Computed values

Rh adatom on freestanding pristine h-BN monolayer, biaxially stretched by 6% by RPBE on r2SCAN+rVV10 geometries (remark: the same calculation in r2SCAN+rVV10 missed its lab check) → binding energy at the most stable site, relative to the free atom (positive = bound) 1.06 eV, ETS (through-sheet penetration, free atom = 0) 2.90 eV
single Mo adatom on freestanding single-layer h-BN with an N-centred tetravacancy (central N and its three neighbours removed) by HSE06+rVV10 on r2SCAN+rVV10 geometries (remark: the same calculation in r2SCAN+rVV10 missed its lab check) → binding energy at the most stable site, relative to the free atom (positive = bound) 9.66 eV, energy of the most strongly bound site measured from the adatom state on the pristine sheet -9.43 eV
one Ir atom on free-standing monolayer 1H-MoTe2 with one Te vacancy in the upper face by HSE06+rVV10 on r2SCAN+rVV10 geometries (remark: the same calculation in r2SCAN+rVV10 missed its lab check) → binding energy at the most stable site, relative to the free atom (positive = bound) 6.57 eV, ETS (through-sheet penetration, free atom = 0) -3.28 eV, energy of the most strongly bound site measured from the adatom state on the pristine sheet -3.20 eV, relative energy of the pass-through transition state (zero: adatom on pristine sheet) 0.08 eV
Ni single atom on pristine 1T-phase SnS2 monolayer, free-standing by rev-vdW-DF2 on r2SCAN+rVV10 geometries (remark: the same calculation in r2SCAN+rVV10 missed its lab check) → binding energy at the most stable site, relative to the free atom (positive = bound) 4.61 eV, ETS (through-sheet penetration, free atom = 0) -2.49 eV